Computed values

* Sn3CdPb3Te7 (space group P1), neutral tellurium antisite on the tin site (TeSn) (site 3 of 3), 28-atom cell: B3PW91 calculated widest gap near the Fermi level 0.978 eV, calculated gap between filled and empty levels 0.978 eV
* CsHSe (space group P2_1/m): HSE06 lattice constant a 5.024 Å, lattice constant b 5.657 Å, lattice constant c 7.572 Å, density 3.349 g/cm³, mean distance to the nearest neighbour 2.093 Å, β of the conventional cell 101.2 °
* Al2InP2As (space group P6_3mc): PBEsol transverse speed of sound in a polycrystal 3.136 km/s, elastic Debye temperature 367.4 K
* Pt3Rh4Fe2 (space group C2/m): HSE06 (remark: not the ground state) calculated band gap 0.00 eV
* Cu2Sr5O8 (space group I4/mmm), calcium on the strontium site (CaSr) (site 2 of 2), 1 in 15: r2SCAN+rVV10+SOC substitution energy -0.20 eV
* Ga5ZnY (space group P4/mmm): PBEsol density of states within about 0.4 eV of the Fermi level 0.344 states/eV per atom
* Cd5S3Se2 (space group C2), Ag substituting for Cd (site 1 of 3), 1 in 15: MS1 calculated widest gap near the Fermi level 1.154 eV, calculated gap between filled and empty levels 0.000 eV
* hexagonal Gd2O2S (space group P-3m1), (10-11)-oriented surface, 11.8 Å film: r²SCAN magnetic moment 2.80 μB/atom